Computed values

crystal & symmetry & method & result \\
\hline
RaBa3O4 (radium barium oxide) & No. 221 & r²SCAN & electronic permittivity 3.89; lowest optical vibration at Γ 48 cm⁻¹; highest vibration at Γ, with the longitudinal shift 397 cm⁻¹ \\
NaBaScSi2O7 & No. 11 & r²SCAN+U ΔSCF, scaled to measurement & energy of Eu²⁺'s lowest 4f-5d absorption 3.36 eV; energy of Eu²⁺'s 5d-4f emission 2.48 eV \\